Simulation summary

Ti on W's site beside O on Se's site in free-standing monolayer 2H-WSe2
functional: dielectric-dependent range-separated hybrid r2SCAN
remark: such values missed their lab check
(0/-1) acceptor level above the valence band: 0.99 eV
(0/-1) acceptor level below the conduction band: 1.58 eV
vacuum-referenced (0/-1) charge transition level: -4.77 eV
(-1/-2) double acceptor level above the valence band: 2.01 eV
(-1/-2) double acceptor level below the conduction band: 0.57 eV
vacuum-referenced (-1/-2) charge transition level: -3.76 eV

gaseous ZnH(NEt2)⁻, doublet, anion of: (diethylamido)hydridozinc
functional: ωB97X-D3(BJ)
remark: the ion is at best metastable
Zn(center)–H(ligand) distance: 1.634 angstrom
zinc–nitrogen distance: 1.948 angstrom
H–Zn–N angle: 119 °

a-Si3N4 surface bearing 4.3 NH2 groups and 4.3 NH groups per nm², reaction N-H* + MoO2Cl2 → N-MoO2Cl* + HCl at a full inhibitor layer of dichlorodimethylsilane (bound by SiMe2Cl2 + H* → SiC2H6Cl* + HCl; 2.6 per nm²), 1.16 nm² cell
functional: r2SCAN+rVV10
remark: not checked against measurements; its edge-sharing tetrahedra may be unusually reactive; one patch of a glass that a learned potential made; the slab has a lower form
transition-state energy relative to the separated reactants: 0.45 eV
activation energy from the adsorbed state: 1.27 eV
final-state energy with products adsorbed, relative to reactants at infinite separation: 0.08 eV
ΔE, separated reactants → separated products: 0.33 eV

reaction SiH3N(CH3)2* → N(CH3)2* + SiH3* on Si-terminated tetragonal MoSi2(112) precovered with 12.1 O per nm², 1.24 nm² cell
functional: RPBE//rev-vdW-DF2
remark: the layer has a lower arrangement that the search missed; the surface itself rearranges; may include a further rebuilding of the surface; any barrier to entering the layer is left out
apparent activation barrier, referenced to the gas-phase reactant: 1.23 eV

Ru(0001) surface with a 1/4 ML p(2×2) oxygen adlayer in hcp hollow sites, Si atom (bonded to 3 Cl and Si, and to O and Ru of the surface) of intact adsorbed Si2Cl6, coverage 0.99 per nm²
functional: r2SCAN ΔSCF on r2SCAN+rVV10 geometries
remark: its lab check passed, but had no case like this; at best metastable, as a reacted form is lower
Si 2p3/2 core-level binding energy relative to E_F (calibrated against one experimental peak): 101.39 eV

CaF2 (space group Fm-3m), interstitial C, in the growth that favours it most, with chemical potentials relative to the elements of 0 eV for C
functional: r2SCAN with HSE06 band edges
remark: a lower state may be missing; an unsure finite-size correction; not checked against measurements
defect formation energy at the valence band maximum (q = +3): -2.14 eV
defect formation energy at the valence band maximum (q = -3): 30.44 eV
defect formation energy at the valence band maximum (q = -4): 40.58 eV

gaseous ZrF2(OH)2, name: difluorodihydroxozirconium
functional: binary-encounter-Bethe (BEB) theory on Hartree-Fock orbitals with an ωB97M-V threshold
remark: not checked against measurements; Hartree-Fock's electronic state may differ from DFT's
Maxwellian electron-impact ionization rate coefficient at T_e = 2 eV: 4e-17 m³/s
Maxwellian electron-impact ionization rate coefficient at T_e = 3 eV: 5.5e-16 m³/s
Maxwellian electron-impact ionization rate coefficient at T_e = 5 eV: 5.5e-15 m³/s
Maxwellian electron-impact ionization rate coefficient at T_e = 10 eV: 4e-14 m³/s

non-crystalline InGaZnO4 formed by cooling at 3 kelvin per picosecond, Zn atom (bonded to 3 O; to 4 O without the defect; 1.76 Å from the defect) at an O vacancy (charge 0; the missing O was bonded to 2 In, 1 Ga and 1 Zn; nearest metals Ga at 1.5 Å, Zn at 1.8 Å, In at 2.0 Å, In at 2.5 Å and Zn at 3.3 Å)
functional: DFT-r2SCAN
remark: such values missed their lab check; a learned potential made the glass
QCC C_Q for Zn-67: 20.2 MHz
asymmetry parameter η of the electric field gradient tensor: 0.79

amorphous indium gallium zinc oxide with an atomic ratio of In:Ga:Zn = 1:1:2, O atom (bonded to 3 In and 1 Zn; 3.22 Å from the defect) at interstitial H (charge -1; as a hydroxyl; nearest metals Zn at 2.4 Å, Zn at 2.5 Å, In at 2.7 Å, Zn at 2.8 Å and Zn at 3.3 Å)
functional: DFT-r2SCAN
remark: not checked against measurements; a learned potential made the glass; metals trap two of the electrons, and in HSE06 such forms are almost never as stable as charge +1; includes a lasting rearrangement of the glass; without the cell's charged background, about 0.2 eV higher per unit of positive charge; with the core hole its sign may differ
initial-state O 1s binding energy relative to the average for oxygen in the defect-free film: 0.36 eV
initial-state O 1s core-level shift (CLS) from the same atom's binding energy in the pristine structure: 0.15 eV

Ru(0001) (bare) versus SiOCH, represented by methylated amorphous SiO2 with 2.8 Si–CH3 and 1.4 OH per nm², initial uptake of dicarbonyl(cyclopentadienyl)cobalt after the inhibitor acetylacetone (enol) (100 Pa; a layer with a one-molecule gap in each cell wherever it stays), precursor at 10 Pa
functional: transition-state theory on optB88-vdW//r2SCAN+rVV10 (no better than guessing on published processes)
remark: r2SCAN+rVV10 missed its lab check on sticking probabilities; first steps on ideal surfaces, not a film's selectivity; one patch of a glass that a learned potential made; the slab may have a lower form; this approach missed its lab check on selectivity; uptake on Ru(0001) is rough
decadic logarithm of the uptake rate ratio r(Ru(0001))/r(SiOCH) at 150 °C: 15.0
decadic logarithm of the uptake rate ratio r(Ru(0001))/r(SiOCH) at 250 °C: 12.6
decadic logarithm of the uptake rate ratio r(Ru(0001))/r(SiOCH) at 350 °C: 11.2

C54-titanium disilicide, S_Ti
functional: RPBE
remark: not checked against measurements
defect relaxation volume: 9.0 Å^3
slope of the defect formation energy versus biaxial strain in the (001) plane (tensile positive): -115 meV/%
formation energy change per unit tensile strain under [100] uniaxial stress: -37 meV/%

bare TiN(100), reaction PhNMe2 → C8H10N* + H* (by C-H scission, with the H going to the surface's N; PhNMe2 = N,N-dimethylaniline), 1.16 nm² cell, gas at 10 Pa
functional: transition-state theory on r2SCAN+rVV10
remark: this method missed its lab check on sticking probabilities; with estimated vibrations
log10 A (s⁻¹), reaction from the adsorbed state, 250 °C: 12.6
decadic logarithm of the rate coefficient in s⁻¹ for reaction out of the adsorbed state at 250 °C: 0.1

O-doped wurtzite Al0.75Sc0.25N with O on 6.25% of anion sites and charge-compensating vacancies on 2.08% of cation sites, stress-free, one quasi-random Al35Sc12N45O3 cell, uniform polarization reversal through the layered hexagonal structure
functional: DFT (LDA)
remark: not checked against measurements
energy barrier to polarisation reversal, ΔE_b: 86.4 meV per formula unit
relative energy of the reversed state (initial state = 0, dopants not redistributed): 9.3 meV per formula unit

thermal atomic layer deposition of NiAl from Ni(CH2CHCH2)2 followed by Al(C2H5)3 on the mixed Al/Ni-terminated NiAl(110) surface, doses: 10 Pa for 2 s then 100 Pa for 10 s, with 5 s purges
functional: a mean-field microkinetic model on RPBE//rev-vdW-DF2 (worse than guessing on published processes)
remark: this model missed its lab check; growth from the precursor alone may be false; the model has no sink for the precursor's carbon, so any that stays limits growth; no growth of NiAl, with solid C favoured; that may be false, as this functional puts deposition too far uphill; not yet steady
net Al atom uptake per ALD cycle at 400 °C: 0.0091 atoms/nm²
net Ni atom uptake per ALD cycle at 400 °C: 0.00 atoms/nm²

rutile-phase TiO2 with 1 beryllium substituted for titanium and 1 interstitial beryllium for every 8 formula units, lowest arrangement found, stress-free, space group P1, the ideal rutile cell's axes a ≤ b
functional: DFT-PBEsol
remark: the same calculation in PBEsol on the r2SCAN+rVV10 structure missed its lab check; the rutile cell is partly reconstructed
a-axis high-frequency permittivity ε_∞: 6.29
ion-clamped dielectric constant along b: 6.26
c-axis electronic dielectric constant: 7.13

amorphous SiO2 with 4.1 OH per nm², reaction [C2H3O2]* + TiCl4 → Cl* + [C2H3O2]TiCl3 at a full inhibitor layer of acetic acid (bound by AcOH + OH* → C2H3O2* + H2O; 3.4 per nm²), 1.45 nm² cell
functional: rev-vdW-DF2//r2SCAN+rVV10
remark: not checked against measurements; one patch of a glass that a learned potential made; the separated products may be too high; the slab has a lower form
ΔE, separated reactants → separated products: 0.25 eV